With PBEsol, we obtain for RaSr2Se3 in P-3m1 a formation energy of -2.00 eV/atom.
Calculations on tetragonal Cu₂Ta in I4/mmm with optB88-vdW yield a formation energy of 0.10 eV/atom.
Calculations on cubic Fe₄TiSc in F4̄3m with r2SCAN+rVV10 (remark: doubtful) yield a formation energy of -0.22 eV/atom.
Calculations on tetragonal ZnAg₂SiTe₄ in I4̄ with r2SCAN yield a formation energy of -0.23 eV/atom.